Compound & Space group & System & Method & Theoretical electronic band gap [eV] & experiment \\
\hline
B1 cadmium sulfide & - & - & RPBE & 0.37 & CdS (P63mc): band gap = 2.4 eV (295 K) \\
La2CoNi & R3m & (11-20) facet, 8.1 Å thick & PBEsol & 0.00 & - \\